When an O atom (of a hydroxyl; neighbours Ga at 1.88 Å (which has 4 O), Ga at 1.92 Å (5 O); H at 0.981 Å; 0.98 Å from the defect) at interstitial H (charge +1; as a hydroxyl; nearest metals Ga at 2.4 Å, Ga at 2.6 Å, Ga at 2.8 Å, In at 3.1 Å and Zn at 3.1 Å) in amorphous In-Ga-Zn-O (In:Ga:Zn = 2:1:1) is calculated with LAK with a full core hole on r²SCAN geometries (remark: such values missed their lab check; a learned potential made the glass), the change in oxygen K-edge X-ray absorption onset energy from that of the same atom without the defect is 1.92 eV and the defect-induced shift of the same atom's O K-edge absorption centroid is 1.15 eV.
We ran r2SCAN on the Cl interstitial neighboring substitutional Sb (Clᵢ–Sb_Si) in diamond cubic Si in Fd3̄m (energetically preferred configuration in each charge state) and found that its minimum principal component of the elastic dipole tensor for q = 0 (positive = expansive) is 11.5 eV, its intermediate principal elastic dipole component, charge 0 (sign convention: positive = expansive) is 12.7 eV and its largest principal value of the elastic dipole tensor in charge state 0 (positive for lattice expansion) is 29.4 eV.
We ran HSE06 on r²SCAN geometries on an O atom (bonded to 3 In and 1 Zn; 2.87 Å from the defect) at an O vacancy (charge 0; the missing O was bonded to 2 Ga and 1 Zn; nearest metals Ga at 1.3 Å, Zn at 1.9 Å, Ga at 2.7 Å, Zn at 2.8 Å and In at 3.4 Å) in amorphous In-Ga-Zn oxide (In:Ga:Zn = 2:1:2) (remark: such values missed their lab check; a learned potential made the glass; includes a lasting rearrangement of the glass; the sign means little, as η is near 1) and found that its NQCC C_Q for ¹⁷O is 2.22 MHz.
When the Ti interstitial (Tiᵢ) in zinc blende GaAs in F4̄3m (charge +1, spin 3/2, about Td symmetry, nucleus: Ga with 4 As at 2.45 to 2.46 Å, 8.39 Å from the atom with the most spin, mean of 24 alike) is calculated with HSE06, the site spin magnetisation (Voronoi-cell integration) is 0.001 electrons and the N_p↑ − N_p↓ in the atom's PAW sphere is 0.001 electrons.
When a neutral Sb atom on N's site in AlN(0001) under H coverage (top layer 75% H-covered, surface cell of 1.00 nm²) is calculated with rev-vdW-DF2//r²SCAN+rVV10 (remark: r2SCAN+rVV10 missed its lab check; includes a rearrangement of the surface), the segregation energy from the sixth atomic layer to the fourth atomic layer (negative if favourable) is -0.89 eV.
When AlCl₃* → AlCl₂* + Cl* on Al-precovered Al/Co-terminated CoAl(110) (14.3 Al/nm²) (in-plane cell area 0.91 nm²) is calculated with optB88-vdW//rev-vdW-DF2 (remark: the same calculation in rev-vdW-DF2 missed its lab check on clean surfaces' barriers), the intrinsic activation energy of the surface step, from the adsorbed reactant is 0.15 eV and the energy of the activated complex relative to the reactant in the gas phase is -2.22 eV.
When an O atom (bonded to 3 In and 1 Zn; 2.80 Å from the defect) at an O vacancy (charge +2; the missing O was bonded to 3 In; nearest metals In at 2.3 Å, In at 2.3 Å, In at 2.4 Å, Zn at 3.1 Å and In at 3.6 Å) in amorphous InZnO_x (In/Zn = 2/1) is calculated with r2SCAN (remark: such values missed their lab check; a learned potential made the glass), the NQCC C_Q for ¹⁷O is 2.75 MHz and the EFG asymmetry parameter η is 0.65.
When an ordered monolayer of the carboxylic acid C7HF5O2 (R-COOH → RCOO* + ½ H2, R = pentafluorophenyl) on unmodified tungsten (110) (Γ = 2.83 molecules nm⁻², 1/cell) is calculated with BEEF-vdW on rev-vdW-DF2 geometries (remark: this kind of calculation missed its lab check; such changes were mostly too negative; a carboxylate has bent over, and binds through its carbon too), the ΔWF upon coating is 0.22 eV.
When an O atom (neighbours Ga at 1.92 Å (which has 4 O), In at 2.19 Å (6 O), In at 2.21 Å (5 O), In at 2.43 Å (6 O); 2.69 Å from the defect) at an O vacancy (charge +2; the missing O was bonded to 3 In and 1 Zn; nearest metals In at 2.2 Å, Zn at 2.4 Å, In at 2.4 Å, In at 2.5 Å and Zn at 2.8 Å) in amorphous In-Ga-Zn-O (In:Ga:Zn = 2:1:3) (1 eV line broadening, absolute energy scale set by the measured peak of ZnO) is calculated with LAK with a full core hole on r²SCAN geometries (remark: not checked against measurements; a learned potential made the glass), the O K-edge XANES peak height (absolute cross section, peak 1 of 2) is 1.34 Mb and the absolute height of the 2nd of 2 peaks in the oxygen K-edge absorption spectrum is 0.70 Mb.
When the band of the rock of OH2 bonded to La (mixed with the wag of OH2 bonded to La; one mode per cell) at the reacting site after the step La-O-H* + Hf(NMe2)4 → La-O-Hf(NMe2)3* + HNMe2 (earlier: LaCp3 binds at O-H and loses Cp as CpH, then H2O replaces the grafted group's Cp with OH, releasing CpH (twice)) on SiO₂(101) (α-cristobalite, 4.9 single silanols/nm²) (in-plane cell area of 1.6 nm²) is calculated with r²SCAN+rVV10 (remark: such values missed their lab check in r2SCAN+rVV10; other bonds also changed, which the equation doesn't show; the product may have lower forms), the harmonic wavenumber is 808 cm^-1 and the harmonic freq. (deuterated, H → D) is 583 cm^-1.
When Rh(acac)(CO)₂ on the Rh(111) surface with a preadsorbed Zn coverage of 15.9 nm⁻² (1.57 nm² cell, acac: acetylacetonate) is calculated with optB88-vdW//rev-vdW-DF2 (remark: the same calculation in rev-vdW-DF2 missed its lab check on clean surfaces; it binds differently on the clean surface), the E_ads − E_ads(clean surface), positive if weaker is 2.20 eV.
When the etch step *GaCl + *O + HCl(g) → *GaCl-Cl + *O-H (HCl splitting its H-Cl bond; once the site has reacted with 1 HCl) on bare a-InGaZnO₄ (one Ga whose initial neighbour distances are O 1.82, O 1.85, O 1.87, Cl 2.14 Å, in a 1.16 nm² cell) is calculated with r²SCAN+rVV10 (remark: not checked against measurements; one patch of a glass that a learned potential made), the adsorption energy ΔE_ads of the unreacted species (more negative = more strongly bound) is -0.80 eV.
We ran r²SCAN-D4//ωB97X-D3(BJ) on the product complex of the gas-phase protolysis Ni(CH2CHCH2)Cp + CH3C(O)OH → Ni(CH3C(O)O)Cp + CH3CHCH2 (S = 0) (remark: not checked against measurements) and found that its enthalpy relative to the separated reactants at 298 K is -55.1 kJ/mol.
We ran HSE06 on Zr at the Al position neighboring La at the Al position (ZrAl–LaAl) in corundum (Al₂O₃) (charge -1, spin 1, about C1 symmetry, nucleus: Zr with 6 O at 2.08 to 2.24 Å, part of the defect and with the most spin) (remark: not checked against measurements) and found that its quadrupolar coupling constant of ⁹¹Zr is -37.8 MHz and its EFG asymmetry parameter η is 0.83.
We ran r2SCAN on InAlP₂:Be (P-4m2, [Be] = 3.4×10²⁰ cm⁻³, 3.12% of Al sites) (ordered alloy phase, periodic dopants in the neutral charge state, undoped r2SCAN lattice vectors, spin-orbit effects omitted) (remark: the same calculation in HSE06 missed its lab check) and found that its hole optical mass from rigid-band filling of the pure host to the same carrier concentration is 0.589 mₑ and its bare plasma frequency ω_p of the pristine host under rigid-band p-type doping to the same carrier density is 0.893 eV.
When Pt interstitial in a-Si₂N₂O (total cell charge 0, mean over cells of the lowest-energy site) is calculated with r2SCAN (remark: not checked against measurements; a learned potential made the glass; the guest binds to a flaw of the glass in some cells), the incorporation energy with respect to bulk Pt is 1.42 eV and the E_sol (ref. free Pt atom) is -4.25 eV.
When the reaction N-H* + SnMe4 → N-SnMe3* + CH4 (first ligand exchange) on NH₂/NH-terminated β-Si₃N₄(0001) (6.0 and 6.0 nm⁻², respectively) (in-plane supercell area of 1.50 nm²) is calculated with HSE06-D3(BJ)//r²SCAN+rVV10 with a CCSD(T) cluster correction (remark: r2SCAN+rVV10 missed its lab check on barriers), the reaction barrier with respect to the adsorbed initial state is 2.03 eV, the ΔE‡ relative to separated reactants is 1.48 eV, the reverse activation barrier E_a,r with respect to the adsorbed products is 2.45 eV and the maximum rise in energy from any state to a later one on the full reaction and desorption profile is 2.03 eV.
When a Zn atom (bonded to 4 O at 1.95 to 2.01 Å) in amorphous InZnO_x (In/Zn = 1/3) (defect-free, melt-quenched sample 7) is calculated with r2SCAN (remark: such values missed their lab check; a learned potential made the glass; the sign means little, as η is near 1), the ⁶⁷Zn NQCC (C_Q) is -12.1 MHz and the EFG asymmetry parameter η is 0.99.
When an O atom (bonded to 2 Ga and 1 Zn; 3.05 Å from the defect) at interstitial H (charge -1; as H on metal; nearest metals Zn at 1.6 Å, Zn at 1.7 Å, Zn at 2.7 Å, Zn at 2.9 Å and Zn at 3.0 Å) in amorphous GaZnO_x (Ga/Zn = 1/5) is calculated with LAK on r²SCAN geometries (remark: such values missed their lab check; a learned potential made the glass; usually not the lowest form at this charge; includes a lasting rearrangement of the glass), the NQCC C_Q for ¹⁷O is 5.35 MHz.
When In at the Sn position neighboring In at the Sn position (InSn–InSn) in rutile SnO₂ in P4₂/mnm (charge +1, spin 3/2, about C1 symmetry, nucleus: Sn with 6 O at 2.01 to 2.17 Å, 3.79 Å from the atom with the most spin) is calculated with DD-PBE0 on HSE06 geometries (remark: a lower, rearranged state exists; a state with opposed spins is lower; the ground state is unsure; the isotropic part lacks core polarization), the isotropic ¹¹⁹Sn hyperfine coupling constant A_iso is 37.4 MHz and the A_dip(¹¹⁹Sn) (A∥ = A_iso + 2A_dip) is 1.82 MHz.
When the etch step *Ga + *NH2 + HF(g) + H2O(g) → *Ga-F + H2O(g) + NH3(g) (HF turning NH2 into NH3, with H2O as the proton's relay) on GaN(101̄0) surface with one NH₂ on every surface Ga atom and one H on every surface N atom (simulation cell of 0.99 nm²) is calculated with r²SCAN+rVV10 (remark: not checked against measurements), the ΔE‡ from an intermediate is 0.34 eV, the E(TS) − E(separated reactants) is -1.43 eV and the activation energy E_a of the reverse reaction from an intermediate is 0.27 eV.
When the reaction Ti(N(CH3)2)3(Cp)* → Ti(cyclo[CCHCHCHCH])(N(CH3)2)3* + H* on Si-terminated C54-TiSi2(111) precovered with 2.8 (Cp) per nm² (in-plane cell area 1.82 nm²) is calculated with rev-vdW-DF2 (remark: this method missed its lab check on clean surfaces' barriers; the clean surface was searched harder than the layer; it binds differently on the clean surface), the transition-state destabilisation relative to the clean surface, both energies referenced to the gas (positive = less stable) is 1.25 eV.
We ran harmonic transition-state theory on r²SCAN+rVV10//rev-vdW-DF2 on CH₃CH(CH₂)CH₃(ads) → CH₃C(CH₂)CH₃(ads) + H(ads) on θ-CuAl₂(001) (Al termination, N precoverage 8.2 nm⁻²) (in-plane cell area 1.46 nm²) (remark: the same calculation in rev-vdW-DF2 missed its lab check on clean surfaces' barriers; the surface itself rearranges; the layer rearranges into a higher form than its reference, and a lower one may exist; the layer has a lower arrangement that the search missed; the search may have missed a lower arrangement of the layer; may include a further rebuilding of the surface) and found that its log10(k_f/s⁻¹) at 200 °C is 4.6, its log10(k_f/s⁻¹) at 300 °C is 6.0 and its log10(k_f/s⁻¹) at 400 °C is 7.1.
When the reactant complex of the gas-phase ligand exchange SnHCl + BH3 → SnH2 + BH2Cl (singlet) is calculated with ωB97X-D3(BJ), the ΔS(298 K, 1 bar) relative to separated reactants is -142.6 J/(mol K), the Sn–B bond length (additional bond between the reactants) is 2.40 Å, the bond order (Mayer) of the additional Sn···B bonding interaction between the reactants is 0.42, the H–B bond length (additional bond between the reactants) is 1.28 Å, the bond order (Mayer) of the additional H···B bonding interaction between the reactants is 0.63 and the Hirshfeld partial charge summed over the first reactant's atoms is 0.23 e.
We ran rev-vdW-DF2 on the surface reaction SiH₃Cl* → SiH₃* + Cl* over CoSi(100) (Co/Si termination) at an acac coverage of 2.6 per nm² (1.56 nm² cell, acac: acetylacetonate) (remark: this method missed its lab check on clean surfaces' barriers; the barrier may be too high, as the path starts above the reactants' lowest state; the clean surface's cell may differ in width) and found that its transition-state destabilisation relative to the clean surface, both energies referenced to the gas (positive = less stable) is 1.35 eV.
We ran r²SCAN with half a core hole on an O atom (of a hydroxyl; neighbours Zn at 2.05 Å (which has 4 O), Zn at 2.05 Å (4 O), Ga at 2.19 Å (5 O); H at 0.977 Å; 0.98 Å from the defect) at interstitial H (charge +1; as a hydroxyl; nearest metals Zn at 2.4 Å, Zn at 2.4 Å, Zn at 2.5 Å, Ga at 2.6 Å and Ga at 2.7 Å) in amorphous GaZnO_x (Ga/Zn = 1/1) (remark: such values missed their lab check; a learned potential made the glass; includes a lasting rearrangement of the glass) and found that its change in oxygen K-edge X-ray absorption onset energy from that of the same atom without the defect is 1.50 eV and its defect-induced shift of the same atom's O K-edge absorption centroid is 0.98 eV.
We ran r²SCAN+rVV10 on a 6-layer stack of BN in Ab Ca Ab Bc Ca Ab stacking (atomic planes listed from the bottom, A/B/C for anions and a/b/c for cations) (remark: not checked against measurements) and found that its VBM weight on layer 6 from the bottom is 0.00 %, its E_CBM(M) − E_vac (top side) is -1.070 eV, its layer 1 character of the conduction-band minimum (bottom layer = 1) is 0.00 %, its layer 2 character of the conduction-band minimum (bottom layer = 1) is 2 %, its layer 3 character of the conduction-band minimum (bottom layer = 1) is 8 % and its layer 4 character of the conduction-band minimum (bottom layer = 1) is 24 %.
When a Zn atom (with a share of the trapped electrons; neighbours O at 1.96 and 2.06 Å; H at 2.23 Å; nearest metal Ga at 2.41 Å; 1.56 Å from the defect) at an O vacancy holding one H (charge -1; as H on metal; the missing O was bonded to 2 Ga and 1 Zn; nearest metals Zn at 1.6 Å, Ga at 1.7 Å, Ga at 1.9 Å, Ga at 3.2 Å and Ga at 3.2 Å) in amorphous In-Ga-Zn oxide (In:Ga:Zn = 1:4:1) is calculated with r2SCAN (remark: a learned potential made the glass; metals trap two of the electrons, and in HSE06 such forms are almost never as stable as charge +1), the change in s-orbital occupation in the atomic sphere relative to the same atom in the defect-free structure is 0.12.
We ran LAK on r²SCAN geometries on an O atom (of a hydroxyl; neighbours In at 2.06 Å (which has 6 O), In at 2.42 Å (5 O); H at 0.983 Å; 0.98 Å from the defect) at interstitial H (charge +1; as a hydroxyl; nearest metals Ga at 2.4 Å, In at 2.6 Å, Zn at 2.9 Å, In at 3.1 Å and In at 3.2 Å) in amorphous In-Ga-Zn oxide (In:Ga:Zn = 5:1:6) (remark: such values missed their lab check; a learned potential made the glass; the sign means little, as η is near 1) and found that its NQCC C_Q for ¹⁷O is -5.50 MHz and its EFG asymmetry parameter η is 0.97.
We ran ωB97X-D3(BJ) on gaseous Mo(SiCl2I)I3 and found that its μ is 1.51 D.
When the reaction Al(C2H5)3* → Al(C2H5)2* + C2H5* on Al-terminated RuAl(100) precovered with 2.5 (EtCp) per nm² (in-plane cell area 1.61 nm²) is calculated with harmonic transition-state theory on RPBE//rev-vdW-DF2 (remark: the barrier may be far too high, as the path may not begin at the reactant's lowest pose; the layer rearranges into a higher form than its reference, and a lower one may exist; the search may have missed a lower arrangement of the layer; no saddle, and the path may rise further; may be too fast, as any rise to the separated fragments isn't counted; the reactant is unbound in this method, so this means little), the log10(k_f/s⁻¹) at 200 °C is -5.0, the log10(k_f/s⁻¹) at 300 °C is -2.2 and the log10(k_f/s⁻¹) at 400 °C is -0.3.
When the second transition state in the aqueous cleavage of the Ge-Ge bond of GeH(GeH3)2-GeH3 (a cluster model of germanium) by HF2⁻ with NH4⁺ (3 further explicit waters, etchant at 1 mol/L, its parts already together, direct path with no adduct; at this point: H transfer) is calculated with B3LYP-D4/C-PCM (remark: the vibrations don't confirm a saddle), the Ge–Ge(leaving group) distance is 3.721 Å and the magnitude of the imaginary wavenumber is 29 cm^-1.